First-principles data

Compound  System  Theory  Remark  Result
unsupported 5-cation-layer (111) slab cleaved from ferroelectric o-ZrO2 (Pca21)  polar axis c, in-plane lattice relaxed, with areas as cut, with 1 × (OH⁻ added on the positive face and H⁺ added on the negative face) per 46 Å² cell  one-shot HSE06 on r2SCAN+rVV10 orbitals and geometries  not checked against measurements; sensitive to the arrangement of H; the k-mesh can miss a band edge  bulk-based EA of the positively polarized surface 1.63 eV; electron affinity from the bulk CBM at the negative polar surface 1.67 eV
a free-standing (100) film of 6 cation layers cut from polar orthorhombic (Pca21) Hf0.5Zr0.5O2  polar axis c, Hf and Zr in alternate planes, with 4 H2O taken up on each face per 26 Å² cell  one-shot HSE06 on r2SCAN+rVV10 orbitals and geometries  not checked against measurements; some molecules are loosely bound and turn easily; sensitive to the arrangement of H; the k-mesh can miss a band edge  bulk-based EA of the positively polarized surface 0.58 eV; electron affinity from the bulk CBM at the negative polar surface 0.84 eV
isolated slab with 8 metal-atom layers built from bulk P21/c HfO2 in the (-101) orientation  35 Å² surface cell, 4 H2O added to each of the top and bottom faces  r2SCAN+rVV10  not checked against measurements; some molecules are loosely bound and turn easily; sensitive to the arrangement of H; the k-mesh can miss a band edge  average bulk-based EA of the two surfaces 1.54 eV
unsupported (001) thin film of I41/amd anatase TiO2 with a thickness of 6 metal-atom layers  cell: 2×2, cell area: 57 Å², NH3 uptake: 3 per face per cell  one-shot HSE06 on r2SCAN+rVV10 orbitals and geometries  not checked against measurements; sensitive to the arrangement of H; one-shot gaps come out too wide in this compound; the k-mesh can miss a band edge  electron affinity E_ea of the termination with the higher vacuum energy 2.15 eV; electron affinity E_ea of the termination with the lower vacuum energy 1.58 eV; calculated bandgap energy (counting any surface states) 3.8 eV